Simulation summary

MACE-MPA-0 (machine-learned potential) gives neutral O at an interstitial site in Ba6PN2 (space group P-1) (relative to the pure elements, supercell of 36 atoms) (remark: doubtful: it relaxed to a cell whose proportions differ from the given one's by over 8%) a defect formation energy of -4.6 eV. r2SCAN meta-GGA gives AgRhTe4 (space group P2/m) an electronic DOS in a window of about ±0.4 eV centered on the Fermi energy of 0.336 states/eV per atom. r²SCAN+D4 gives the (11-20) surface of LaAu4AgGa2 (space group R-3m) (4.4 Å film) a work function Φ of 4.0 eV. vdW-DF-cx gives Mo2NbTiN4 (space group P-6m2) (remark: doubtful: it includes the strain energy of another functional's geometry) an E_form of -1.3 eV/atom. r2SCAN meta-GGA predicts that a substitutional Ni impurity at the Li site in RuBa2LiO6 (space group Fm-3m) (site fraction 1/4) has an electronic DOS in a window of about ±0.4 eV centered on the Fermi energy of 0.366 states/eV per atom, a spin polarisation in the vicinity of the Fermi level of 79.87 %, a net spin magnetisation per cell of 7 μ_B and a largest single-site spin moment (m_max) of 1.726 μ_B. In experiments on undoped MgGeP2 (sphalerite, F-43m), the band gap is 2.0 eV. HSE06 hybrid DFT predicts that Cl substituting for P in MgGeP2 (space group I-42d) (1 in 16) has a calculated largest spacing between adjacent energy levels near the Fermi level of 1.107 eV and a calculated HOMO-LUMO energy gap ΔEHL of 1.107 eV. r2SCAN meta-GGA gives the (110) surface of TaCoCuAl (space group F-43m) (8.4 Å film) a nearest-neighbor distance averaged over all atoms of 2.457 Å, a film thickness t from the outermost nuclear positions of 7.284 Å and a minimum interatomic distance of 2.372 Å. DFT (PBEsol) gives Al3GaAs2Sb2 (space group P3m1) a bulk modulus K of 59 GPa.